platinum dialuminide (Fm-3m), vacancy-mediated nickel diffusion, on Al's site, paired with a vacancy of Al by r²SCAN => nickel Bader net charge in the minimum-energy state -0.46 e, magnetic moment of Ni in the lowest-energy state 0 Bohr magnetons, relaxation volume Ω_rel of the lowest-energy state -14.3 Å^3, minimum Ni-Al distance in the ground state 2.54 Å, minimum Ni-Pt distance in the ground state 2.86 Å